formula; symmetry; case; functional; remark; ionisation energy [eV]; expt.
Mg2Cr2O7; -; (110)-oriented slab, film thickness ~15 Å, plane indexed on the ordered lattice, Se replacing the outermost O atoms; HISS; doubtful; 6.1; -
GaSF; Pnnm; isolated sheet, 1 monolayer; HSE06+D3; -; 9.4; -
(100)-oriented In4GaP4Sb surface; Imm2; 4.2 Å slab; PBEsol; -; 4.6; -
(100)-oriented Cd2HgTe3 surface; Pmn2_1; 9.2 Å slab; LDA; -; 5.4; -
InP (indium monophosphide); P4_2/mnm; (001) surface, 6.2 Å slab; r2SCAN+D3(BJ); -; 5.3; InP (F-43m): ionisation energy 5.7 eV (sum of gap and electron affinity)
Pt4SSe4Te3; Pm; isolated sheet, 1 monolayer; rVV10; doubtful; 4.8; -
(010)-oriented Y2BiSbO8 surface; Cmmm; 7.2 Å slab; LDA; -; 7.3; -
VCoAs; -; (110) film, about 8 Å thick (on the ordered crystal's own axes), with Ir for the outermost Co; PBEsol; -; 5.0; -
(001)-oriented AuInTe2 surface; I-42m; 6.9 Å slab; HSEsol; -; 6.2; -
Y2O2BrI; P4mm; isolated sheet, thickness of 2 layers; HSE12; doubtful; 7.0; -
(100)-oriented Ba2CdP2 surface; Cmc2_1; 6.7 Å slab; r²SCAN; -; 3.4; -
(010)-oriented Ba2SeTe surface; Pmmn; 10.2 Å slab; LDA; -; 4.1; -
(100)-oriented AlB2PAs2 surface; Imm2; 7.0 Å slab; HSE12s; -; 6.0; -
Na2PdCl6; R-3; sheet, 2 layers; HSE06+D3; -; 8.8; -
(100)-oriented Ga3Al2P5 surface; Imm2; 7.7 Å slab; EV93; -; 5.3; -
(001)-oriented thenardite-type cadmium orthosilicate surface; -; 8.9 Å slab; PBEsol; -; 6.8; -